Ba<sub>3</sub>Au<sub>4</sub>In<sub>4</sub> [Immm] / r²SCAN / Au–In nearest-neighbor distance 2.89 Å / Ba–Au nearest-neighbor distance 3.35 Å
KBaPb<sub>4</sub> [F-43m] / r²SCAN / interband imaginary permittivity ε″ at 3 eV 4.8 / interband imaginary permittivity ε″ at 5 eV 5.1
BaCaPtO<sub>3</sub> [C2/m] / r²SCAN / electron effective mass for density of states calculations 3.4 mₑ / CB effective density of states at 300 K 1.6e+20 per cm³ / gap to the next-higher conduction band 0.07 eV / hole effective mass m<sub>p</sub>* 2.1 mₑ / m<sub>h</sub>* (DOS) 4.3 mₑ / effective density of states in the valence band at 300 K 2.2e+20 per cm³
EuMg<sub>5</sub>Bi<sub>2</sub>Sb<sub>2</sub> [P-3m1], 151Eu Mössbauer effect / r²SCAN+rVV10 / Eu Mössbauer shift δ (w.r.t. EuF<sub>3</sub>) -11.9 mm/s / Eu quadrupole coupling constant -0.14 mm/s / V<sub>zz</sub>(Eu) -0.113 ×10²¹ V/m² / (V<sub>xx</sub> − V<sub>yy</sub>)/V<sub>zz</sub> at the Eu site 0.00
CaY<sub>2</sub>Pd [Cmcm] / r²SCAN / worst-axis resistivity scaling figure of merit ρ<sub>0</sub> × λ 40.8 ×10⁻¹⁶ Ω m² / spin polarisation of the current -8 %
NiPdPt<sub>2</sub>O<sub>6</sub> [Cmmm] / r²SCAN+U / bulk elastic modulus 218 GPa
Ba<sub>3</sub>Bi<sub>2</sub>ZnO<sub>9</sub> [P-3m1] / r²SCAN / DOS at the Fermi level (SOC included) 0.07 per eV per atom
Ba<sub>2</sub>LaYSe<sub>4</sub> [P2/m] / r²SCAN+rVV10 / unscreened Drude plasma energy 3.93 eV / lowest of the three principal unscreened plasma energies 3.82 eV / lowest plasmon frequency 1.73 eV / width of the transparency window above the plasmon 0.00 eV / absorptance averaged over the solar spectrum in the opaque limit 58 % / light transmittance τ<sub>v</sub> of a 10 nm layer 89 %
Bi<sub>2</sub>ScCrO<sub>6</sub> [P2<sub>1</sub>/c] / r²SCAN+U / absolute local spin moment on Cr including SOC 2.44 μB
Sb<sub>2</sub>Si<sub>3</sub>O<sub>9</sub> [P6<sub>3</sub>/m] / r²SCAN+rVV10 / V<sub>zz</sub>(Sb) -41.2 ×10²¹ V/m² / (V<sub>xx</sub> − V<sub>yy</sub>)/V<sub>zz</sub> at the Sb site 0.00 / Sb quadrupolar coupling magnitude 541 MHz / highest Sb NQR frequency 162 MHz / V<sub>zz</sub>(Si) 2.06 ×10²¹ V/m² / (V<sub>xx</sub> − V<sub>yy</sub>)/V<sub>zz</sub> at the Si site 0.16
CaBiTeO<sub>6</sub> [P-31c] / HSE / calculated lowest direct bandgap 2.11 eV
NiRuS4 [P21/c] / r²SCAN shifted to the HSE06 gap / refractive index in the long-wavelength limit 3.35 / optical permittivity ε<sub>opt</sub> 11.2 / refractive index at 589 nm 3.99 / optical anisotropy Δn in the long-wavelength limit 0.109 / 589 nm birefringence 0.389 / photon energy at which the direct absorption coefficient reaches 1 μm⁻¹ 2.08 eV